Calculated properties

When Ag3 Cs1 S2 in C2/m (element: Ag, temperature: 600, vacancies: 0) is calculated with PET-MAD, by classical dynamics (remark: an upper limit), the log₁₀ of the silver tracer diffusion coefficient D* (or its upper limit) in the pristine crystal at 600 K, from MD with a universal interatomic potential is -7.79 cm²/s and the log ionic conductivity log₁₀ σ_Ag at 600 K, or its upper bound, from universal-potential MD simulations of the ideal crystal is -2.42 S/cm.